LiYPdSi (space group F4̄3m) by BEEF-vdW → bulk modulus B 93 GPa
MgZnGeO₄ (space group Imma) by rigid-ion Morse (force field) → bulk modulus B 173 GPa
MnPtBr₆ (space group R3̄) by HISS → bulk modulus B 31 GPa
TiRhAl₆ (space group P4/mmm) by HSE → bulk modulus B 130 GPa
Cr3MoRu2 (space group R-3m) by HSE → bulk modulus B 294 GPa
HfTiSi (space group I4/mmm) by HSE → bulk modulus B 147 GPa
Pt₃Ni₂Ag (space group P4/mmm) by GGA-PBEsol → bulk modulus B 225 GPa
LaBiSc₂O₆ (space group R3) by GGA-PBEsol → bulk modulus B 126 GPa